DFT results

| Crystal | Symmetry | System | Method | Remark | Mean density of states in a window of roughly ±0.2 eV centred on EF [states/eV per atom] |
|---|---|---|---|---|---|
| NbSiAs | P4/nmm | - | DFT (PBE) | - | 0.208 |
| GeO2 | - | thin film exposing the (100) face, about 11 Å thick, with Se for the outermost O | DFT (PBE) | doubtful | 0.097 |